Calculated properties

- ordered Mg0.75Cd0.25Te (space group P-43m), La-for-Mg substitution (LaMg), ordered phase of the alloy: r²SCAN+rVV10 distance from the La atom to its nearest neighbour, Te (charge +1) 3.10 Å, displacement of the La atom from the lattice site (charge +1) 0.03 Å